Na2UF6 (Immm, orthorhombic) was studied in r²SCAN+U, where its largest phonon frequency in the Brillouin zone equals 514 cm-1, its highest Γ-point LO phonon wavenumber equals 507 cm-1, its centroid of the phonon DOS equals 230 cm-1, its Debye temperature from the mean lattice vibrational frequency equals 441 K, its max. phononic bandgap width equals 0 cm-1 and its zero-point vibrational energy (ZPVE) equals 42.8 meV/atom.